Compound  Space group  Theory  Result
KLaTi2O6  C2/c, No. 15  DFT (r2SCAN)  hole mass 20° off [101] 5.2 m0; effective mass of holes in the b direction 5.9 m0; hole mass 11° off [10−1] 6.2 m0
Wadsley–Roth Nb9VO25  -  DFT (r2SCAN)  hole effective mass in the ab plane 7.4 m0; hole effective mass along c 3.0 m0
NaPbErCl6  P-31c, No. 163  r²SCAN+rVV10  hole effective mass in the ab plane 0.82 m0; hole effective mass along c 0.81 m0
Ca4SnSe5  C2/m, No. 12  r²SCAN+rVV10  hole mass 15° off [101] 1.3 m0; hole mass 4° off [10−1] 2.2 m0; effective mass of holes in the b direction 2.6 m0
NaFeCl14  P1, No. 1  r²SCAN+rVV10  hole effective mass mh* at 15° from the (100) normal 3.3 m0; hole mass 4° off [01−1] 17 m0; hole mass 13° off [1−1−1] 26 m0
Na2MgZnF6  P2_1/c, No. 14  DFT (r2SCAN)  effective mass of holes in the b direction 13 m0; hole mass 14° off the ab-plane normal 34 m0
K2AgCr2O8·2H2O  P-1, No. 2  DFT (r2SCAN)  hole mass 3° off [1−1−1] 29 m0
rhombohedral bismuth triiodide  -  r²SCAN+rVV10  hole effective mass in the ab plane 1.9 m0; hole effective mass along c 2.1 m0